DFT results

formula; case; method; remark; molecular layer thickness, taken as the vertical distance from the uncoated surface's top atom to the layer's top atom, H not counted [angstrom]
bare wurtzite ZnO(10-10); ordered monolayer of the phosphonic acid C4H11O3P (R-PO(OH)2 → RPO3H* + H*, R = butyl, H* on a surface anion), 3.98 molecules per nm², 2 per cell; rev-vdW-DF2; "this kind of calculation missed its lab check; a proton has passed between the heads, so the equation gives their average form"; 6.9